Simulation summary

1. gaseous CH2OH, name: hydroxymethyl radical: binary-encounter-Bethe (BEB) theory on G0W0 levels//ωB97X-D3(BJ) (remark: not checked against measurements) electron energy at the ionization cross section maximum 83 eV
2. adsorbate-free Co(0001), F atom (bonded to W, and to 2 Co of the surface) of intact adsorbed WF6, coverage 1.19 per nm²: r2SCAN ΔSCF on r2SCAN+rVV10 geometries (remark: not checked against measurements; partly dissociated, with a bond stretched by over 18%) BE(F 1s) + Φ(adsorbate-free surface) − BE(F 1s, F bonded to W in WF<sub>6</sub> gas) -4.65 eV, F 1s BE shift, initial-state part (adsorbate-free surface WF added, reference: F bonded to W in gas-phase WF<sub>6</sub>) -1.38 eV, F 1s BE shift due to final-state effects, referenced to F bound to W in WF<sub>6</sub> vapor (WF of the adsorbate-free surface added to the BE) -3.27 eV
3. amorphous Ga-Zn oxide (Ga:Zn = 1:5), O atom (bonded to 5 Zn; 3.92 Å from the defect) at interstitial H (charge -1; as H on metal; nearest metals Zn at 1.8 Å, Zn at 1.8 Å, Zn at 2.6 Å, Zn at 2.8 Å and Zn at 2.8 Å): LAK on r2SCAN geometries (remark: such values missed their lab check; a learned potential made the glass; usually not the lowest form at this charge) C_Q (e²qQ/h) of ¹⁷O 2.51 MHz
4. the reaction AlH(CH3)2* → AlH(CH3)* + CH3* on Al/Rh-terminated RhAl(110) precovered with 5.9 Cl per nm², 1.01 nm² cell: r2SCAN+rVV10//rev-vdW-DF2 (remark: the same calculation in rev-vdW-DF2 missed its lab check on clean surfaces' barriers; the layer rearranges into a higher form than its reference, and a lower one may exist; no saddle, and the path may rise further) energy of the highest point on the proposed reaction path with respect to the isolated adsorbed products 0.42 eV, maximum energy along the proposed reaction path, relative to the gas-phase reactant -2.14 eV
5. Mo(N(CH3)2)4 adsorbed on Si-terminated tetragonal MoSi2(112) precovered with 4.8 CH3 per nm², 1.65 nm² cell: optB88-vdW//rev-vdW-DF2 (remark: the same calculation in rev-vdW-DF2 missed its lab check on clean surfaces) E<sub>ads</sub> (negative if bound) -1.02 eV
6. 2H-AlN, Ga<sub>Al</sub>-N<sub>i</sub>, charge +3, C1 symmetry, atom: the defect's N, with 1 N and 1 Al as neighbours: r²SCAN (remark: the structure may be metastable in r2SCAN) largest eigenvalue of the on-site force-constant matrix (all other atoms held fixed) 115.7 eV/Å², self-force constant along the middle principal axis with the rest of the lattice frozen 4.82 eV/Å², lowest eigenvalue of the single-atom Hessian (all other atoms frozen) 4.20 eV/Å²
7. gas-phase TS for protolytic formation of CH<sub>3</sub>B(CH<sub>3</sub>)PH<sub>2</sub> from B(CH<sub>3</sub>)<sub>3</sub> and PH<sub>3</sub> with release of CH<sub>4</sub>, singlet path: ωB97X-D3(BJ) r(H–C) for the bond being formed 1.45 Å, Mayer bond order of the incipient H···C bond 0.32
8. SiO2 on the polar faces of 4H-SiC, Si atom (bonded to 3 O at 1.60 to 1.65 Å and 1 Cl at 2.01 Å; bonded to the added Cl; 4.6 Å into the amorphous SiO2 from the interface at the Si face (0001) of 4H-SiC) at a Si dangling bond (backed by three O) with added Cl (charge 0; 5.0 Å into the amorphous SiO2 from the interface at the Si face (0001) of 4H-SiC) in a stack: HSE06 (remark: one small model of the interface) ground-state intrinsic atomic orbital (IAO) charge on the silicon atom 1.66 e
9. protonolysis reaction AlF<sub>3</sub> + CH<sub>3</sub>C(O)OH → Al(CH<sub>3</sub>C(O)O)F<sub>2</sub> + HF in the gas phase: ωB97X-D3(BJ) d(Al–O) of the new bond in the first product 1.87 Å, Mayer bond order of the new Al-O bond in the first product 1.35, q<sub>Hirshfeld</sub>(Al) in product 1 0.69 e, distance between the newly bonded H and F atoms in the second product 0.93 Å, Mayer bond order of the second product's new hydrogen–fluorine bond 0.97
10. amorphous phase of ZnSnO<sub>3</sub>, reaction Zn-O + H2O → Zn-OH + H-O of one molecule with one Zn-O bond, at one 2 Å bond picked for a low transition state, with the attacked Zn bonded to 4 O, and the leaving O to 2 Zn and 1 Sn at angles of 97° and 125° to the bond: r2SCAN+rVV10 (remark: barely checked against measurements; a learned potential made the glass; other bonds change too; probably about 0.2 eV too low, to judge by coupled cluster on molecules; the search is unsure in glasses with a metal; includes a lasting rearrangement of the glass) transition state energy E<sub>TS</sub> (referenced to the free gas and pristine glass) 0.12 eV
11. amorphous phase of SrTiO<sub>3</sub>, reaction Ti-O + NH3 → Ti-NH2 + H-O of one molecule with one Ti-O bond, at one 1.77 Å bond picked for a low transition state, with the attacked Ti bonded to 5 O, and the leaving O to 1 Ti and 3 Sr at angles of 91°, 100° and 147° to the bond: r2SCAN+rVV10 (remark: barely checked against measurements; a learned potential made the glass; other bonds change too; probably about 0.2 eV too low, to judge by coupled cluster on molecules; the search is unsure in glasses with a metal; includes the molecule's move from another atom, where it may react more easily; the attacked bond doesn't fully break) energy barrier relative to the most stable pre-reaction complex at the bond 0.31 eV
12. 3C-SiC, Mn<sub>Si</sub> defect, neutral, 3 unpaired electrons: HSE06 (partly with r2SCAN force constants) + T-matrix (remark: not checked against measurements; leaves out scattering by the defect's spin or reorientation; rough, as its electronic state depends on the k-points; rough, as a distortion around the defect is nearly unstable) lowest frequency of resonant phonon scattering, identified from phase shifts, sharp or broad 2.0 THz